1. Mo2CSi [P-6m2, no. 187]: SevenNet-l3i5 (machine-learned potential) formation energy -0.19 eV per atom
2. CaPd2P2 [I4/mmm, no. 139]: MS2 (remark: doubtful: it includes the strain energy of another functional's geometry) formation energy -0.77 eV per atom
3. CaZnSbF [P4/nmm]: PBEsol formation energy -1.72 eV per atom
4. NbIrCo2 [P4/mmm, no. 123]: r²SCAN (remark: doubtful: it includes the strain energy of another functional's geometry) formation energy -0.24 eV per atom
5. OsSi [Pm-3m, no. 221]: PBE formation energy -0.33 eV per atom [experimental value: OsSi (P213): formation enthalpy = -65.2 kJ/mol (298 K)]
6. Cu3In2GaO6 [C2/m]: PBEsol formation energy -1.25 eV per atom
7. Nb2ZrCN2 [P3m1, no. 156]: r2SCAN+SOC formation energy -1.19 eV per atom
8. TiWAl6 [Cmmm, no. 65]: PW91 formation energy -0.30 eV per atom
9. Li3Ga2 [R-3m, no. 166]: r²SCAN formation energy -0.36 eV per atom
10. ordered Hf0.5Ti0.5N [P4/mmm, no. 123], 1 + 1 superlattice: PBEsol formation energy -1.86 eV per atom
11. LiF [Fm-3m, no. 225]: LAK formation energy -3.26 eV per atom [experimental value: formation enthalpy = -3.192 eV/atom (298 K)]
12. VZrTiN3 [I4mm, no. 107]: SevenNet-0 (machine-learned potential) formation energy -1.42 eV per atom